{"formula": "the gas-phase dissociation Et2S2⁻ → CH3CH2SS + C2H5⁻", "case": "parent molecule: diethyl disulfide", "xc": "ωB97M-V//ωB97X-D3(BJ)", "remark": "not checked against measurements", "dissociation energy at 0 K [eV]": 2.89}
{"formula": "gas-phase ligand exchange SiHCl3 + Al(N(CH3)2)3 → SiHCl2N(CH3)2 + Al(N(CH3)2)2Cl", "xc": "ωB97X-D3(BJ)", "activation entropy at 298 K and 1 bar (from separated reactants, singlet path) [J/(mol K)]": -181.3, "zero-point contribution to the activation enthalpy (from separated reactants, singlet path) [kJ/mol]": 3.3}
{"formula": "amorphous SiO2 with 4.1 OH per nm²", "case": "band of the bend of OH bonded to Si (the highest in wavenumber of 4 such; one mode per cell) at the reacting site before the step O-H* + Hf(NEtMe)4 → O-Hf(NEtMe)3* + HNEtMe, 1.5 nm² cell", "xc": "rev-vdW-DF2", "remark": "not checked against measurements; one small patch, and a learned potential made the glass", "infrared intensity (per cell, field normal to the surface) [km/mol]": 22}
{"formula": "3C-SiC", "sg": "F-43m", "case": "Fe on C's site, charge +1, 1 unpaired electron, Fe relaxed off the site, like an interstitial beside a vacancy", "xc": "PBEsol (partly with r2SCAN force constants) + T-matrix", "remark": "not checked against measurements; the defect's scattering is probably a little low; a weak resonance can come from the cell's size; leaves out scattering by the defect's spin or reorientation; from a small supercell, whose images affect the defect strongly; rough, as it relaxed to another structure than r2SCAN's; that move may be an artifact of one k-point; sensitive to a small gap between the defect's levels", "resonant phonon-scattering frequency [THz]": 3.8}